Computed values

DFT (PBEsol) predicts that RP Ba4Ti3O10 ((001)-oriented film under +2% biaxial strain, space group Fmm2 (No. 42)) (remark: not checked against measurements) has a strain energy E_strain relative to the zero-stress cell of 89.9 meV per formula unit and a mean in-plane stress σ∥ (tension positive) of 2.8 GPa.
r²SCAN+rVV10 gives LaLuO3 perovskite (orthorhombic Pnma film, (110) epitaxy, isotropic in-plane strain +2%) (remark: not checked against measurements) a strain energy E_strain relative to the zero-stress cell of 19.5 meV per formula unit and a mean in-plane stress σ∥ (tension positive) of 3.0 GPa.